DFT results

formula; space group; system; functional; ¹¹⁹Sn Mössbauer isomer shift [mm/s]
La3SnI3; I4132; element: Sn; r²SCAN+rVV10, calibrated; 1.96